Simulation summary

HSE06 predicts that neutral antisite tin on the silicon sublattice in SnGe2SiSe8 (space group No. 81) (supercell size: 48 atoms, reference: pure elements) has a defect formation energy of 0.39 eV.

HSE06+D3(BJ) predicts that neutral antisite selenium on the tungsten sublattice (site 2 of 2) in TaW2MoSe8 (space group No. 8) (supercell size: 24 atoms, reference: pure elements) (remark: doubtful: it includes the strain energy of another functional's geometry) has a defect formation energy of 3.72 eV.

r2SCAN gives a neutral germanium vacancy defect in AgInGeO4 (space group No. 82) (supercell size: 28 atoms, reference: pure elements) a defect formation energy of 9.33 eV.

PET-OMat-S (machine-learned potential) gives neutral antisite lead on the sulfur sublattice (next to 6 Pb) in PbSnS2 (space group No. 166) (supercell size: 32 atoms, reference: pure elements) a defect formation energy of 2.94 eV.